Q: What does DFT (r2SCAN) give for K4H3F (space group Pm-3m)?
A: The formation energy is -0.9 eV per atom.

Q: What does DFT (r2SCAN) give for MgCu (space group Pm-3m)?
A: The formation energy is -0.1 eV per atom.

Q: What does DFT (r2SCAN) give for Fe14NiIr (space group Cmmm)?
A: The formation energy is -0.1 eV per atom.

Task: estimate the r2SCAN+rVV10 result for Tl2SnCl2F2 (space group I4/mmm).
Answer: formation energy -1.6 eV per atom

Task: estimate the DFT (r2SCAN) result for BaSrGa2Ge2 (space group P-3m1).
Answer: formation energy -0.6 eV per atom

Task: estimate the DFT (r2SCAN) result for Zr2Zn3Al (space group P63/mmc).
Answer: formation energy -0.4 eV per atom

Q: What does DFT (r2SCAN) give for Ni5Rh6Ga (space group Immm)?
A: The formation energy is -0.1 eV per atom.

Task: estimate the r2SCAN+U+rVV10 result for MnFe2Cl8 (space group C2/m).
Answer: formation energy -1.2 eV per atom